DFT results

We ran r²SCAN on Au2HgS3SeSi (Cm, monoclinic) (remark: doubtful: two programs disagree under PBEsol) and found that its extinction coefficient at 589 nm is 0.188. We ran r2SCAN+rVV10 on AgCuGa4Ni6 (I4/mmm, tetragonal) and found that its density of states within about 0.4 eV of the Fermi level is 0.480 states/eV per atom. When Bi3SbO2S4 (Cm) (at 3 GPa) is calculated with LDA, the mean electron mass is 0.26 electron masses. When La4Al3InO12 (P-1) is calculated with MACE-MPA-0 (machine-learned potential), the bulk modulus is 171 GPa. We ran MVS on AuF6V (R-3, rhombohedral) (+3% [0001] uniaxial strain, lateral dimensions fixed) and found that its calculated smallest direct gap is 1.059 eV. When C5OsSe5 (C2/c, monoclinic) is calculated with LDA, the calculated smallest direct gap is 1.173 eV. We ran SCAN+rVV10 on Al5Fe (P-62m, hexagonal) and found that its density of states within about 0.2 eV of the Fermi level is 0.335 states/eV per atom, its spin polarisation near the Fermi level is 69.25 % and its largest spin moment on one atom is 1.117 μB. When AlCu2Sr2 (R-3m, rhombohedral) is calculated with LDA, the density of states within about 0.2 eV of the Fermi level is 0.674 states/eV per atom. When Ir7Ni2 (P-31m, trigonal) is calculated with HSE06, the calculated band gap is 0.0 eV. When Ag2CdSe4Sn (Aem2, orthorhombic) is calculated with SCAN+rVV10 (remark: doubtful: it includes the strain energy of another functional's geometry), the energy of formation is -0.3 eV per atom. When Ag2CdSe4Sn (orthorhombic, Cmc21) is measured, the formation enthalpy is -0.3897 eV/atom (298 K, EMF). When Au3InSb2 (Cmcm) (+1% uniaxial strain along [100]) is calculated with N12, the volume is 23 Å³ per atom. When CH7N7O4 (Pc, monoclinic) (at 2 GPa) is calculated with r2SCAN+D3(BJ), the longest distance from H to its first shell of neighbours is 1.017 Å and the change in volume is -8.183 %. When Ba3LiMg4 (P4/mmm, tetragonal) is calculated with HSE12s, the density of states within about 0.2 eV of the Fermi level is 0.730 states/eV per atom. When H8SrY2 (P4/mmm, tetragonal) is calculated with vdW-DF-C09, the elastic constant C44 is 23.50 GPa, the Poisson's ratio (Hill average) is 0.233, the longitudinal speed of sound in a polycrystal is 5.259 km/s, the transverse speed of sound in a polycrystal is 3.104 km/s and the elastic Debye temperature is 421.0 K. We ran SCAN0 on AuBr3Fr4 (Cmmm, orthorhombic) and found that its calculated smallest direct gap is 4.866 eV and its median energy of the optical transitions is 10.13 eV. When CuIn5Pd4 (P3m1, trigonal) (biaxial ε∥ = +1%, (0001) plane) is calculated with LDA, the density of states within about 0.2 eV of the Fermi level is 0.439 states/eV per atom.